{"formula": "Mo(110) with half a monolayer of O adsorbed at three-fold hollows in a (2×1) pattern", "case": "N atom (in C2H6N; bonded to 2 C, and to 2 Mo of the surface) of reacted Hf(NMe2)4 (split into C6H18HfN3 (on Mo and O) and C2H6N (on Mo)), coverage 0.89 per nm²", "xc": "r²SCAN on r²SCAN+rVV10 geometries", "remark": "other products may be lower", "initial-state Bader charge of N (no core hole) [e]": -1.19, "Bader charge on N in the core-hole state, including the charge of the hole [e]": -1.17, "Bader electrons gained by the adsorbate upon core-hole creation (overestimates the charge transfer)": 0.61}
{"formula": "amorphous Si3N4 (NH2: 4.3 nm⁻², NH: 4.3 nm⁻²)", "case": "surface N atom (bonded to H and Si, and to C of the adsorbate; 0.4 Å below the adsorbate-free surface's top heavy atom) beside reacted CO (inserted into a surface Si-N bond), coverage 0.86 per nm²", "xc": "r²SCAN on r²SCAN+rVV10 geometries", "remark": "one small patch, and a learned potential made the glass; the surface is metastable, as it has a lower form; other products may be lower", "initial-state Bader charge of N (no core hole) [e]": -1.60, "Bader charge on N in the core-hole state, including the charge of the hole [e]": -1.37}
{"formula": "aluminum nitride (AlN)", "case": "point defect Hf(Al), charge +1, atom: N with 3 Al at 1.91 Å and 1 Hf at 2.05 Å, 2.0 Å from the defect", "xc": "r²SCAN", "ground-state partial charge on nitrogen from Bader analysis [e]": -2.19, "defect-induced change in the Bader charge on nitrogen [e]": 0.21}
{"formula": "Ru(0001) with a quarter monolayer of atomic oxygen adsorbed at hcp hollows in a (2×2) arrangement", "case": "N atom (bonded to H, C and N) of intact adsorbed benzotriazole, coverage 0.99 per nm²", "xc": "r²SCAN on r²SCAN+rVV10 geometries", "initial-state Bader charge of N (no core hole) [e]": -0.87, "Bader charge on N in the core-hole state, including the charge of the hole [e]": -0.97, "Bader electrons gained by the adsorbate upon core-hole creation (overestimates the charge transfer)": 0.85}
{"formula": "α-cristobalite SiO2(101) surface with 4.9 single silanol groups per nm²", "case": "N atom (in C10H23MoN3; bonded to C and Mo; accepting an H bond from O; one of 2 alike) of the adsorbed product of the step O-Mo(NtBu)2(NMe2)* + O → O-Mo(NtBu)2(NMeCH2)* + OH (earlier: Mo(NtBu)2(NMe2)2 binds at O-H and loses NMe2 as HNMe2), coverage 0.61 per nm²", "xc": "r²SCAN on r²SCAN+rVV10 geometries", "remark": "the product may have lower forms", "initial-state Bader charge of N (no core hole) [e]": -1.16, "Bader charge on N in the core-hole state, including the charge of the hole [e]": -1.10, "Bader electrons gained by the adsorbate upon core-hole creation (overestimates the charge transfer)": 0.18, "difference between the highest and lowest initial-state N 1s shifts of like atoms [eV]": 0.07}
{"formula": "bare GaAs(110) surface", "case": "N atom (in C6H18HfN3; bonded to 2 C and Hf, and to Ga of the surface) of the adsorbed product of the step Hf(NMe2)4 → Hf(NMe2)3* + NMe2*, coverage 0.74 per nm²", "xc": "r²SCAN on r²SCAN+rVV10 geometries", "remark": "the product may have lower forms", "initial-state Bader charge of N (no core hole) [e]": -1.26, "Bader charge on N in the core-hole state, including the charge of the hole [e]": -1.21, "Bader electrons gained by the adsorbate upon core-hole creation (overestimates the charge transfer)": 0.30}
{"formula": "boron nitride (BN)", "sg": "F-43m", "case": "Vac(N)–Si(B), charge +2, atom: N with 3 B at 1.56 to 1.59 Å and 1 Si at 1.74 Å, 1.7 Å from the defect", "xc": "r²SCAN", "remark": "the vacancy's electrons may be shared out unevenly", "ground-state partial charge on nitrogen from Bader analysis [e]": -2.23, "defect-induced change in the Bader charge on nitrogen [e]": -0.04}
{"formula": "disilicon dinitride oxide (Si2N2O)", "sg": "Cmc21", "case": "point defect Vac(O), charge 0, atom: N with 3 Si at 1.73 to 1.76 Å, 2.5 Å from the defect", "xc": "r²SCAN", "remark": "the vacancy's electrons may be shared out unevenly", "ground-state partial charge on nitrogen from Bader analysis [e]": -2.30, "defect-induced change in the Bader charge on nitrogen [e]": 0.01}
{"formula": "Rh", "sg": "Fm-3m", "case": "interstitial N at the intrinsic stacking fault on (111)", "xc": "r²SCAN", "Q_Bader(N), lowest-energy fault site [e]": -0.93, "shortest interatomic distance from N at its lowest-energy position in the fault [Å]": 2.007, "nitrogen Bader net charge away from the fault (bulk-like site) [e]": -0.91, "N nearest-neighbour distance far from the fault plane [Å]": 2.001, "relaxation volume far from the fault [Å^3]": 8.6}
{"formula": "bare C54-phase TiSi2(001)", "case": "N atom (in C8H24N4Ta; bonded to 2 C and Ta; N-C 1.44 to 1.46 Å, N-Ta 2.04 Å) of reacted Ta(NMe2)5 (split into C8H24N4Ta (on Si and Ti) and C2H6N (on Ti)), coverage 0.64 per nm²", "xc": "r²SCAN on r²SCAN+rVV10 geometries", "remark": "the thin slab distorts; the surface is metastable, as it has a lower form; other products may be lower", "initial-state Bader charge of N (no core hole) [e]": -1.21, "Bader charge on N in the core-hole state, including the charge of the hole [e]": -1.16, "Bader electrons gained by the adsorbate upon core-hole creation (overestimates the charge transfer)": 0.73}
{"formula": "non-crystalline InGaZnO4 carrying 6.9 OH per nm² of surface", "case": "N atom (in C6H18N3Si; bonded to 2 C and Si; accepting an H bond from O; one of 3 alike) of reacted SiH(NMe2)3 (split into C6H18N3Si (on O) and H (on Ga)), coverage 0.86 per nm²", "xc": "r²SCAN on r²SCAN+rVV10 geometries", "remark": "one small patch, and a learned potential made the glass; the surface is metastable, as it has a lower form; other products may be lower", "initial-state Bader charge of N (no core hole) [e]": -1.55, "Bader charge on N in the core-hole state, including the charge of the hole [e]": -1.33, "Bader electrons gained by the adsorbate upon core-hole creation (overestimates the charge transfer)": 0.12, "difference between the highest and lowest initial-state N 1s shifts of like atoms [eV]": 0.45}
{"formula": "TiN(111), with a full layer of F in the places of the next N", "case": "surface N atom (bonded to 6 Ti; 2.3 Å below the surface's top heavy atom; one of 12 alike)", "xc": "r²SCAN on r²SCAN+rVV10 geometries", "remark": "an idealized termination", "initial-state Bader charge of N (no core hole) [e]": -1.85, "Bader charge on N in the core-hole state, including the charge of the hole [e]": -1.54}
{"formula": "iridium (Ir)", "sg": "Fm-3m", "case": "interstitial nitrogen at a coherent (111) twin boundary", "xc": "r²SCAN", "Q_Bader(N), lowest-energy fault site [e]": -0.93, "shortest interatomic distance from N at its lowest-energy position in the fault [Å]": 1.906, "nitrogen Bader net charge away from the fault (bulk-like site) [e]": -0.94, "N nearest-neighbour distance far from the fault plane [Å]": 1.905, "relaxation volume far from the fault [Å^3]": 10.6}
{"formula": "uncovered (111) face of copper", "case": "N atom (bonded to H and 2 C, and to Cu of the surface) of intact adsorbed HNMe2, coverage 1.14 per nm²", "xc": "r²SCAN on r²SCAN+rVV10 geometries", "initial-state Bader charge of N (no core hole) [e]": -1.16, "Bader charge on N in the core-hole state, including the charge of the hole [e]": -1.20, "Bader electrons gained by the adsorbate upon core-hole creation (overestimates the charge transfer)": 0.39}
{"formula": "hydroxylated m-HfO2(-111) with terminal and bridging OH coverages of 2.3 and 2.3 nm⁻²", "case": "N atom (bonded to 2 H and C, and to Hf of the surface; donating an H bond to O) of intact adsorbed BuNH2, coverage 0.76 per nm²", "xc": "r²SCAN on r²SCAN+rVV10 geometries", "initial-state Bader charge of N (no core hole) [e]": -1.28, "Bader charge on N in the core-hole state, including the charge of the hole [e]": -1.27, "Bader electrons gained by the adsorbate upon core-hole creation (overestimates the charge transfer)": 0.18}
{"formula": "gallium nitride (GaN)", "case": "Vac(Ga)–Si(Ga), charge -2, atom: N with 1 Si at 1.69 Å and 2 Ga at 1.89 to 1.90 Å, 1.7 Å from the defect", "xc": "r²SCAN", "ground-state partial charge on nitrogen from Bader analysis [e]": -1.89, "defect-induced change in the Bader charge on nitrogen [e]": -0.28}
{"formula": "silicon carbide (SiC)", "sg": "P63mc", "case": "N_C substitutional defect at a (0001) double Shockley SF (DSSF) with (6,2) stacking, 4H polytype, Zhdanov numbers counted towards the Si face, charge +1", "xc": "r²SCAN (VASP)", "Q_Bader(N), site nearest the fault plane [e]": -2.3, "d_min(N–Si) at the site closest to the fault plane [Å]": 1.907, "N off-site displacement (site nearest the fault plane) [Å]": 0.00, "nitrogen Bader net charge away from the fault (bulk-like site) [e]": -2.3, "minimum N–Si distance far from the fault plane [Å]": 1.908, "N off-site displacement (far from the fault plane) [Å]": 0.00}
{"formula": "bare W(110)", "case": "N atom (in C2H6N; bonded to 2 C, and to 2 W of the surface) of the adsorbed product of the step Ti(NMe2)4 → Ti(NMe2)3* + NMe2*, coverage 0.88 per nm²", "xc": "r²SCAN on r²SCAN+rVV10 geometries", "remark": "the product may have lower forms", "initial-state Bader charge of N (no core hole) [e]": -1.24, "Bader charge on N in the core-hole state, including the charge of the hole [e]": -1.21, "Bader electrons gained by the adsorbate upon core-hole creation (overestimates the charge transfer)": 0.60}
{"formula": "bare NiAl(110) surface", "case": "N atom (bonded to 3 C and Al) of intact adsorbed AlH3(NMe3), coverage 1.08 per nm²", "xc": "r²SCAN on r²SCAN+rVV10 geometries", "initial-state Bader charge of N (no core hole) [e]": -1.28}
{"formula": "Si(100)(2×1) with 0.5 ML NH2 and 0.5 ML H paired on each dimer, with NH2 confined to one side of the row", "case": "surface N atom (bonded to 2 H, and to C of the adsorbate; donating an H bond to N; 0.9 Å above the adsorbate-free surface's top heavy atom) beside reacted CO (turned into CH2NO (with NH2 from the slab, on Si)), coverage 0.85 per nm²", "xc": "r²SCAN on r²SCAN+rVV10 geometries", "remark": "other products may be lower", "initial-state Bader charge of N (no core hole) [e]": -1.36, "Bader charge on N in the core-hole state, including the charge of the hole [e]": -1.35}
{"formula": "uncovered, distorted (100) face of TaN in its cubic phase", "case": "N atom (bonded to 2 H, and to 2 Ta of the surface) of intact adsorbed NH2, coverage 0.65 per nm²", "xc": "r²SCAN on r²SCAN+rVV10 geometries", "remark": "the thin slab distorts; the surface is metastable, as it has a lower form", "initial-state Bader charge of N (no core hole) [e]": -1.35, "Bader charge on N in the core-hole state, including the charge of the hole [e]": -1.32, "Bader electrons gained by the adsorbate upon core-hole creation (overestimates the charge transfer)": 0.48}
{"formula": "non-crystalline Al2O3 carrying 7.2 OH per nm² of surface", "case": "N atom (bonded to H, C and N; donating an H bond to O) of intact adsorbed 1,2,4-triazole, coverage 0.90 per nm²", "xc": "r²SCAN on r²SCAN+rVV10 geometries", "remark": "one small patch, and a learned potential made the glass; the surface is metastable, as it has a lower form", "initial-state Bader charge of N (no core hole) [e]": -0.90, "Bader charge on N in the core-hole state, including the charge of the hole [e]": -0.95, "Bader electrons gained by the adsorbate upon core-hole creation (overestimates the charge transfer)": 0.13}
{"formula": "single N atom inserted into amorphous TiSi", "case": "in one cell, at the most stable site, with nearby atoms Si 1.85, Ti 2.08, Ti 2.09, Ti 2.10, Ti 2.14, Ti 2.16 Å away", "xc": "r²SCAN", "remark": "a learned potential made the glass", "net Bader charge of the nitrogen atom [e]": -2.02, "approximate partial volume of N [Å^3]": 1.5, "maximum host-atom displacement d_max (found for titanium) [Å]": 0.36}